* Ti3Ta5 in Im-3m, #229, with the lattice vectors of Ta5W3: r2SCAN meta-GGA (remark: without LO-TO splitting) top zone-centre optical mode 228 cm⁻¹
* Zn2Ni4Sc3 in C2/m, #12: DFT (PBEsol) (remark: without LO-TO splitting) top zone-centre optical mode 266 cm⁻¹
* Al4CN2Se in I-42m: SevenNet-l3i5 (machine-learned potential) (remark: without LO-TO splitting) top zone-centre optical mode 801 cm⁻¹
* Pt2MoS4Te2 in C2/m, #12: PET-OMat-S (machine-learned potential) (remark: without LO-TO splitting) top zone-centre optical mode 320 cm⁻¹
* CoRu3WTi3 in P4mm, #99: MACE-MPA-0 (machine-learned potential) (remark: without LO-TO splitting) top zone-centre optical mode 321 cm⁻¹
* SrBaF2 in R-3m, #166: PET-MAD-S 1.6 (machine-learned potential) (remark: without LO-TO splitting) top zone-centre optical mode 282 cm⁻¹
* Zr3SiO in Cmcm: MACE-MPA-0 (machine-learned potential) (remark: without LO-TO splitting) top zone-centre optical mode 382 cm⁻¹
* Mn4C in Pm-3m, #221: DFT (PBEsol) (remark: doubtful; without LO-TO splitting) top zone-centre optical mode 792 cm⁻¹
* SnBi3Ag12 in P4/mmm, #123: PET-OMat-S (machine-learned potential) (remark: without LO-TO splitting) top zone-centre optical mode 130 cm⁻¹
* AlAu7 in Fm-3m, #225: PET-OMat-S (machine-learned potential) (remark: without LO-TO splitting) top zone-centre optical mode 145 cm⁻¹
* C6H2Cl2O4 in P21/c, #14: PET-OMat-S+D3(BJ) (machine-learned potential) (remark: without LO-TO splitting) top zone-centre optical mode 2988 cm⁻¹
* C13H9NSe in P212121, #19, P = 1 GPa: MACE-MPA-0+D3(BJ) (machine-learned potential) (remark: doubtful: it relaxed to a cell whose proportions differ from the given one's by over 8%; without LO-TO splitting) top zone-centre optical mode 3186 cm⁻¹